DFT results

When HP1-silicon(IV) sulfide is calculated with HSE06+D3, the effective mass of electrons is 0.64 m₀.